Calculated properties

When a (11-20)-oriented surface of Sc4IrCoNi2 in R-3m, #166 (11.1 Å thin film) is calculated with DFT-r2SCAN, the average nearest-neighbor distance is 2.635 Å, the slab thickness between the outermost nuclei is 9.042 Å and the shortest nearest-neighbor distance is 2.500 Å.